First-principles data

ωB97M-V//r2SCAN+rVV10 with a CCSD(T) cluster correction gives the etch step (*O)SiF3 + Cl(g) → *O• + SiClF3(g) (Cl• breaking the last Si-O back bond, from the Si side; once the site has reacted with 1 HF) on amorphous SiO2 (4.1 F nm⁻²) (at a site where one Si atom starts bonded to F at 1.56, F at 1.56, F at 1.57, O at 1.60 Å, 1.45 nm² cell) (remark: not checked against measurements; one patch of a glass that a learned potential made; one site of one small amorphous model; the surface is metastable, as it has a lower form; without the halogen atom's spin-orbit coupling) an adsorption energy before reaction (negative if bound) of -0.18 eV, a reaction energy (from the separated reactants to the separated products) of 1.61 eV and a reaction energy (from the separated reactants to the adsorbed products, before desorption) of 1.32 eV.